r2SCAN predicts that oxygen vacancy (V_O) in the vicinity of the HfO2/GaAs(110) interface (interface 1 (upper GaAs(110) against HfO2) + 2.0 Å into a-HfO2, site with 3 bonded Hf) (remark: one site in one model; one charge is only metastable; the glass itself may hold the carrier; the same calculation in HSE06 missed its lab check) has an ε(0/-1) − E_VBM, GaAs of 1.21 eV and an ε(0/-2) − E_VBM, GaAs of 0.91 eV.
HISS predicts that an ordinary bond between two As atoms in the near-interface region of Al2O3 on (001)-oriented, As-terminated GaAs (1.0 Å deep in GaAs, interface 1, top As-terminated GaAs(001)/Al2O3 interface) (remark: one site in one model; one charge is only metastable; the same calculation in HSE06 missed its lab check) has an ε(0/-1) − E_VBM, GaAs of 1.70 eV.
r2SCAN gives an As vacancy near the heterointerface of Al0.25Ga0.75As grown pseudomorphically on GaAs(001) (at a depth of 5.0 Å in the Al0.25Ga0.75As from interface 1, with 1 Al + 3 Ga as nearest neighbors) (remark: one site in one model; the defect moves or rebonds away from this site; includes a wider rearrangement of the stack; not converged with the cell's size; the same calculation in HSE06 missed its lab check) an ε(-1/-3) − E_VBM, GaAs of 0.76 eV.